First-principles data

Task: estimate the r2SCAN+rVV10 result for the (100) W2MoGe2Si4 surface (Fmm2, No. 42) (slab thickness = 9.2 Å).
Answer: WF 4.38 eV

Task: estimate the PBE result for the (100) WMo surface (Cmmm, No. 65) (slab thickness = 9.5 Å).
Answer: density of states within about 0.2 eV of the Fermi energy 1.031 states/eV per atom